Calculated properties

We ran r2SCAN on the 24 Zn atoms in amorphous InGaZnO4 of low density (5.53 g/cm³) (defect-free, quenched sample 7) (remark: such values missed their lab check; a learned potential made the glass) and found that its avg. ⁶⁷Zn QCC magnitude (C_Q, all sites) is 22.3 MHz, its mean absolute ⁶⁷Zn quadrupolar coupling constant C_Q over the 21 sites coordinated by 4 O atoms is 22.3 MHz and its mean absolute ⁶⁷Zn quadrupolar coupling constant C_Q over the 3 sites coordinated by 5 O atoms is 22.1 MHz.